Simulation summary

intermetallic TiW2Re(112) surface [Immm]
functional: DFT-r2SCAN
remark: on (112), C next to Re and W, O to Ti and W
energy of CO's fragments side by side in r2SCAN: -3.70 eV